First-principles data

Within r2SCAN+U, Ga2MnMoO6 [C2/c, no. 15] is found to have a Mn 3d orbital occupancy per atom of 5.2, a VBM-referenced center of mass of the occupied Mn 3d partial DOS of -2.36 eV, a Ga 4s orbital occupancy per atom of 0.5, a VBM-referenced center of mass of the occupied Ga 4s partial DOS of -7.21 eV, a Ga 4p orbital occupancy per atom of 0.7 and a VBM-referenced center of mass of the occupied Ga 4p partial DOS of -5.11 eV.
Within r2SCAN+rVV10, C10H18Cl4N4O2W [C2/c] is found to have a N 2p orbital occupancy per atom of 3.4, a VBM-referenced center of mass of the occupied N 2p partial DOS of -6.69 eV, a H 1s orbital occupancy per atom of 0.6, a VBM-referenced center of mass of the occupied H 1s partial DOS of -6.81 eV, a W 5d orbital occupancy per atom of 4.0 and a VBM-referenced center of mass of the occupied W 5d partial DOS of -3.43 eV.
C7H7BN2O [P2_1/c, no. 14] was studied in r2SCAN+rVV10, where its O 2p orbital occupancy per atom equals 4.9, its VBM-referenced center of mass of the occupied O 2p partial DOS equals -4.61 eV, its N 2p orbital occupancy per atom equals 3.5 and its VBM-referenced center of mass of the occupied N 2p partial DOS equals -5.10 eV.
AuFSn [C2, no. 5] was studied in r2SCAN, where its Au 5d orbital occupancy per atom equals 9.7, its gold 5d band centre (filled states only, Fermi level at zero) equals -5.09 eV, its Sn 5s orbital occupancy per atom equals 1.6, its tin 5s band centre (filled states only, Fermi level at zero) equals -6.86 eV, its Sn 5p orbital occupancy per atom equals 1.9 and its tin 5p band centre (filled states only, Fermi level at zero) equals -4.50 eV.
S10Ta4Ti [R3m, no. 160] was studied in r2SCAN+rVV10, where its Ti 3d orbital occupancy per atom equals 2.6, its titanium 3d band centre (filled states only, Fermi level at zero) equals -3.13 eV, its Ta 5d orbital occupancy per atom equals 3.8, its S 3p orbital occupancy per atom equals 4.4 and its sulfur 3p band centre (filled states only, Fermi level at zero) equals -3.30 eV.
Within r2SCAN, BiRh4Y [F-43m, no. 216] is found to have a Bi 6p orbital occupancy per atom of 2.9 and a bismuth 6p band centre (filled states only, Fermi level at zero) of -4.42 eV.
Within r2SCAN, Cu3Sn4U3 [I-43d, no. 220] is found to have a Sn 5s orbital occupancy per atom of 1.3, a tin 5s band centre (filled states only, Fermi level at zero) of -7.36 eV, a Sn 5p orbital occupancy per atom of 2.7 and a tin 5p band centre (filled states only, Fermi level at zero) of -2.39 eV.
MgO12V5 [P1, no. 1] was studied in r2SCAN+U, where its V 3d orbital occupancy per atom equals 2.9, its VBM-referenced center of mass of the occupied V 3d partial DOS equals -4.86 eV, its O 2p orbital occupancy per atom equals 4.8 and its VBM-referenced center of mass of the occupied O 2p partial DOS equals -4.59 eV.
Within r2SCAN, CrCuFeS4 [P4_122, no. 91] is found to have a Cu 3d orbital occupancy per atom of 9.6, a copper 3d band centre (filled states only, Fermi level at zero) of -2.58 eV, a Fe 3d orbital occupancy per atom of 6.4, an iron 3d band centre (filled states only, Fermi level at zero) of -3.24 eV, a Cr 3d orbital occupancy per atom of 4.7 and a chromium 3d band centre (filled states only, Fermi level at zero) of -2.62 eV.
Within r2SCAN+rVV10, GePuRbSe3 [P2_1/m, no. 11] is found to have a Rb 4p orbital occupancy per atom of 6.0, a VBM-referenced center of mass of the occupied Rb 4p partial DOS of -11.53 eV, a Pu 6d orbital occupancy per atom of 2.0, a Pu 5f orbital occupancy per atom of 5.3, a VBM-referenced center of mass of the occupied Pu 5f partial DOS of -0.71 eV and a Ge 4s orbital occupancy per atom of 1.7.
Within r2SCAN+rVV10, Cl3F2Rb2Sb [P-1, no. 2] is found to have a Rb 4p orbital occupancy per atom of 6.0, a VBM-referenced center of mass of the occupied Rb 4p partial DOS of -9.62 eV, a Sb 5s orbital occupancy per atom of 1.8, a VBM-referenced center of mass of the occupied Sb 5s partial DOS of -6.86 eV, a Sb 5p orbital occupancy per atom of 1.4 and a VBM-referenced center of mass of the occupied Sb 5p partial DOS of -4.59 eV.
K3(AsF6)Cl2 [C2/m] was studied in r2SCAN, where its K 3p orbital occupancy per atom equals 6.0, its VBM-referenced center of mass of the occupied K 3p partial DOS equals -11.45 eV, its As 4s orbital occupancy per atom equals 0.6, its VBM-referenced center of mass of the occupied As 4s partial DOS equals -10.91 eV, its As 4p orbital occupancy per atom equals 0.9 and its VBM-referenced center of mass of the occupied As 4p partial DOS equals -7.17 eV.